With rev-vdW-DF2, we obtain for Ge4SSe3 in R-3m (remark: doubtful: it includes the strain energy of another functional's geometry) a formation energy of -0.30 eV/atom.

With r2SCANh, we obtain for LaO3P in R3m a calculated band gap of 4.68 eV.

Calculations on B2CoNi in Pmn2_1 with optB86b-vdW yield a density of states within about 0.2 eV of the Fermi level of 0.459 states/eV per atom.

With HISS+SOC, we obtain for As2In5P2Sb in Cm (uniaxially strained by +1.6% along [100]) a calculated smallest direct gap of 0.702 eV, an energy relative to the unstrained cell of 2.308 meV/atom and a uniaxial stress, positive in tension of 1.659 GPa.